First-principles data

Y2Ti2Cu2O [I4/mmm], partner: Mg(0001), face: (1 0 0) by r2SCAN+rVV10 → adhesion energy per unit area on Mg(0001) calculated with r2SCAN+rVV10 1.96 J/m^2, r2SCAN+rVV10 wetting ratio with Mg(0001) 1.38, r2SCAN+rVV10 interfacial energy with Mg(0001) 0.69 J/m^2